{"compound": "rhombohedral Fe3Si2", "space_group": "R-3m", "method": "MACE-MPA-0 (machine-learned potential)", "formation energy [eV per atom]": -0.3}
{"compound": "orthorhombic MoSe6Ta3Te2", "space_group": "Pmm2", "method": "rev-vdW-DF2", "formation energy [eV per atom]": -0.6}
{"compound": "orthorhombic Ge3Sc", "space_group": "Cmcm", "method": "PBEsol", "formation energy [eV per atom]": -0.5}
{"compound": "monoclinic Cd4Se3Te3Zn2", "space_group": "Cm", "method": "optB88-vdW", "remark": "doubtful: it includes the strain energy of another functional's geometry", "formation energy [eV per atom]": -0.5}
{"compound": "monoclinic Hf10PdPt", "space_group": "C2/m", "method": "PET-OMAD-S (machine-learned potential)", "formation energy [eV per atom]": -0.3}
{"compound": "InTlH6", "space_group": "Fm-3m", "method": "SevenNet-0 (machine-learned potential)", "formation energy [eV per atom]": 0.4}
{"compound": "orthorhombic BaN4Pb2SrZn2", "space_group": "Amm2", "method": "PET-MAD-S 1.6 (machine-learned potential)", "formation energy [eV per atom]": -0.2}
{"compound": "tetragonal La2Pt4Si3Ta", "space_group": "P-4m2", "method": "PBEsol", "formation energy [eV per atom]": -1.0}
{"compound": "rhombohedral C3Hf2N4Zr5", "space_group": "R3m", "method": "PET-OMat-S (machine-learned potential)", "formation energy [eV per atom]": -1.5}
{"compound": "tetragonal AgIr3V2", "space_group": "P4/mmm", "method": "PET-OMAD-S (machine-learned potential)", "formation energy [eV per atom]": -0.2}
{"compound": "hexagonal Mg2O5Y2", "space_group": "P63/mmc", "method": "HSE06", "remark": "doubtful: it includes the strain energy of another functional's geometry", "formation energy [eV per atom]": -3.2}
{"compound": "MgAg2SnS4", "space_group": "P-42m", "method": "r2SCAN", "formation energy [eV per atom]": -0.7}
{"compound": "orthorhombic Al6Co5", "space_group": "Immm", "method": "r2SCAN+rVV10", "formation energy [eV per atom]": -0.5}
{"compound": "orthorhombic Pb2Te3Zn", "space_group": "Immm", "method": "OFR2", "remark": "doubtful: it includes the strain energy of another functional's geometry", "formation energy [eV per atom]": -0.3}
{"compound": "ZnAt2", "space_group": "I-42d", "method": "HSE06", "formation energy [eV per atom]": -0.9}
{"compound": "MgZn3SeTe3", "space_group": "Amm2", "method": "MACE-MPA-0 (machine-learned potential)", "formation energy [eV per atom]": -0.6}